We ran r²SCAN on Li3AgHg in C2/c and found that its 4d orbital population per Ag atom (occupied states) is 9.9, its centroid of the occupied Ag 4d PDOS (EF = 0) is -4.82 eV, its 5d orbital population per Hg atom (occupied states) is 9.9 and its centroid of the occupied Hg 5d PDOS (EF = 0) is -7.71 eV.
When MnMg₂Lu₃S₈ in R-3m, No. 166 is calculated with r²SCAN, the 5d orbital population per Lu atom (occupied states) is 1.9, the 4f orbital population per Lu atom (occupied states) is 14, the centroid of the occupied Lu 4f PDOS (EF = 0) is -4.13 eV, the 3d orbital population per Mn atom (occupied states) is 5.2, the centroid of the occupied Mn 3d PDOS (EF = 0) is -3.37 eV and the 3p orbital population per S atom (occupied states) is 4.9.
When NiErBC in P4/nmm, No. 129 is calculated with r²SCAN, the 5d orbital population per Er atom (occupied states) is 1.9, the 3d orbital population per Ni atom (occupied states) is 8.8, the centroid of the occupied Ni 3d PDOS (EF = 0) is -2.41 eV, the 2p orbital population per B atom (occupied states) is 2.6, the 2p orbital population per C atom (occupied states) is 3.3 and the centroid of the occupied C 2p PDOS (EF = 0) is -2.95 eV.
When PuRa₆O₈ in Fm-3m, No. 225 is calculated with r2SCAN+U, the 6d orbital population per Pu atom (occupied states) is 1.6, the band center ε_6d − E_VBM of occupied Pu states is -2.76 eV, the 5f orbital population per Pu atom (occupied states) is 4.8, the band center ε_5f − E_VBM of occupied Pu states is -1.18 eV, the 2p orbital population per O atom (occupied states) is 5.3 and the band center ε_2p − E_VBM of occupied O states is -2.02 eV.
We ran r2SCAN+rVV10 on C₁₃H₁₁BrN₂O₃S in P2₁, No. 4 and found that its 2p orbital population per N atom (occupied states) is 3.8, its band center ε_2p − E_VBM of occupied N states is -4.81 eV, its 3p orbital population per S atom (occupied states) is 1.5, its band center ε_3p − E_VBM of occupied S states is -7.53 eV, its 4p orbital population per Br atom (occupied states) is 5.0 and its band center ε_4p − E_VBM of occupied Br states is -2.77 eV.
We ran r²SCAN on BiGaY₄ in C2/c, No. 15 and found that its 4d orbital population per Y atom (occupied states) is 2.0, its centroid of the occupied Y 4d PDOS (EF = 0) is -1.53 eV, its 4s orbital population per Ga atom (occupied states) is 1.1, its centroid of the occupied Ga 4s PDOS (EF = 0) is -6.30 eV, its 4p orbital population per Ga atom (occupied states) is 2.5 and its centroid of the occupied Ga 4p PDOS (EF = 0) is -1.79 eV.
When Ti4Cr2Zn3C3 in C2/c is calculated with r²SCAN, the 2p orbital population per C atom (occupied states) is 3.4 and the centroid of the occupied C 2p PDOS (EF = 0) is -3.96 eV.
When V₂SbO₆ in P4₂nm, No. 102 is calculated with r2SCAN+U, the 3d orbital population per V atom (occupied states) is 3.0, the band center ε_3d − E_VBM of occupied V states is -3.33 eV, the 5s orbital population per Sb atom (occupied states) is 0.7, the band center ε_5s − E_VBM of occupied Sb states is -9.84 eV, the 5p orbital population per Sb atom (occupied states) is 1.0 and the band center ε_5p − E_VBM of occupied Sb states is -6.73 eV.
We ran r2SCAN+rVV10 on Mn₃Se₂S₄ in P3m1, No. 156 and found that its 3d orbital population per Mn atom (occupied states) is 5.3, its centroid of the occupied Mn 3d PDOS (EF = 0) is -3.84 eV, its 4p orbital population per Se atom (occupied states) is 4.4, its centroid of the occupied Se 4p PDOS (EF = 0) is -3.31 eV, its 3p orbital population per S atom (occupied states) is 4.6 and its centroid of the occupied S 3p PDOS (EF = 0) is -3.52 eV.
We ran r2SCAN+rVV10 on C₁₂H₁₀CdCl₂N₂O₆ in P2₁/c, No. 14 and found that its 2p orbital population per C atom (occupied states) is 2.6, its band center ε_2p − E_VBM of occupied C states is -5.00 eV, its 2p orbital population per O atom (occupied states) is 4.9, its band center ε_2p − E_VBM of occupied O states is -3.04 eV, its 3p orbital population per Cl atom (occupied states) is 5.0 and its band center ε_3p − E_VBM of occupied Cl states is -2.72 eV.
We ran r2SCAN+rVV10 on K₃Br₂Cl in P-3m1, No. 164 and found that its 3p orbital population per K atom (occupied states) is 6.0, its band center ε_3p − E_VBM of occupied K states is -11.39 eV, its 4p orbital population per Br atom (occupied states) is 5.8, its band center ε_4p − E_VBM of occupied Br states is -0.47 eV, its 3p orbital population per Cl atom (occupied states) is 5.8 and its band center ε_3p − E_VBM of occupied Cl states is -1.00 eV.
When Ba₂PdAs₂O₈ in C2/m, No. 12 is calculated with r²SCAN, the 4p orbital population per As atom (occupied states) is 1.2, the band center ε_4p − E_VBM of occupied As states is -5.29 eV, the 2p orbital population per O atom (occupied states) is 5.0 and the band center ε_2p − E_VBM of occupied O states is -3.13 eV.
We ran r2SCAN+U on V₃MgO₆ in P1, No. 1 and found that its 3d orbital population per V atom (occupied states) is 3.1, its band center ε_3d − E_VBM of occupied V states is -3.16 eV, its 2p orbital population per O atom (occupied states) is 5.0 and its band center ε_2p − E_VBM of occupied O states is -4.73 eV.
We ran r²SCAN on RuTa₂P₆O₂₁ in P2₁/c, No. 14 and found that its 2p orbital population per O atom (occupied states) is 4.7 and its band center ε_2p − E_VBM of occupied O states is -6.62 eV.
We ran r²SCAN on Ni₂Co₃Cr in C2/m, No. 12 and found that its 3d orbital population per Cr atom (occupied states) is 5.0, its centroid of the occupied Cr 3d PDOS (EF = 0) is -2.86 eV, its 3d orbital population per Co atom (occupied states) is 7.8, its centroid of the occupied Co 3d PDOS (EF = 0) is -2.90 eV, its 3d orbital population per Ni atom (occupied states) is 8.8 and its centroid of the occupied Ni 3d PDOS (EF = 0) is -2.39 eV.
When Ni3Ir in Cmmm is calculated with r²SCAN, the 3d orbital population per Ni atom (occupied states) is 8.8, the centroid of the occupied Ni 3d PDOS (EF = 0) is -2.20 eV, the 5d orbital population per Ir atom (occupied states) is 8.0 and the centroid of the occupied Ir 5d PDOS (EF = 0) is -3.72 eV.